Calculated properties

Compound	Space group	Case	Functional	Remark	Result	expt.
RbClF6	R-3m	-	PET-MAD-S 1.6 (machine-learned potential)	-	shear modulus (Hill average) 7.02 GPa; Young's modulus (Hill average) 18.85 GPa; elastic constant C11 38.72 GPa; elastic constant C12 14.67 GPa; elastic constant C13 6.66 GPa; elastic constant C33 45.39 GPa	-
InGa3PSb3	P3m1	-1% [0001] uniaxial strain	PET-OMat-S (machine-learned potential)	-	lowest optical phonon at the zone centre (negative if imaginary) 13.29 cm⁻¹	-
WTiGeSi3	P4/mmm	-	PET-OMAD-S (machine-learned potential)	-	lowest optical phonon at the zone centre (negative if imaginary) 74.12 cm⁻¹	-
MgZn2CdTe4	Pm	-	PBEsol	-	lowest optical phonon at the zone centre (negative if imaginary) 35.95 cm⁻¹	-
CoPt3	Pm-3m	-	HSE06	without LO-TO splitting	highest zone-center phonon 206 cm⁻¹	-
Rb2ZrClI4Br	I4mm	-	r2SCAN	-	theoretical band gap 2.13 eV	-
CaPbHf2O6	Imm2	-	PBEsol	-	theoretical smallest direct gap 3.456 eV	-
CaIn2SnO6	R3	-	PBEsol	-	hole mass (harmonic mean over directions) 2.990 m_e; shear modulus (Hill average) 60.51 GPa; Young's modulus (Hill average) 159.9 GPa; elastic constant C11 253.6 GPa; elastic constant C12 132.9 GPa	-
L21 TaNi2Al	-	+1% equibiaxial strain in (001)	r2SCAN	without LO-TO splitting	highest zone-center phonon 315 cm⁻¹	-
zirconium titanate	C2	-3% equibiaxial strain in (001)	G0W0+BSE	-	binding energy of the lowest direct exciton 0.441 eV; energy of the lowest bright exciton 3.917 eV; refractive index at 589 nm with excitons 2.377	ZrTiO4 (Pbcn): refractive index 2.2 (film, at 500 nm)
Mg4LaY	F-43m	-3% equibiaxial strain in (110)	MS-PBEl	-	theoretical band gap 0.00 eV	-
TiCrNiAl	F-43m	-1.2% uniaxial strain along [001]	r2SCAN	without LO-TO splitting	highest zone-center phonon 325 cm⁻¹	-